DFT results

r2SCAN gives K<sub>2</sub>InCr<sub>2</sub>HfSe<sub>8</sub> (#5) a formation energy of -1.11 eV atom⁻¹.
r2SCAN predicts that Cs<sub>2</sub>Cu<sub>4</sub>TiMoTe<sub>4</sub>Se<sub>4</sub> (#5) has a theoretical energy band gap of 0.63 eV.